When Mo$_{4}$GaGeC$_{2}$ in P-6m2, hexagonal ([0001] axis strained uniaxially by -1.5%) is calculated with r2SCAN, the density of states within about 0.2 eV of the Fermi level is 0.501 states/eV per atom, the energy relative to the unstrained cell is 1.667 meV/atom and the uniaxial stress, positive in tension is -2.740 GPa.
When NbWCN in Pm, monoclinic is calculated with r2SCAN, the volume is 12.9 Å³/atom.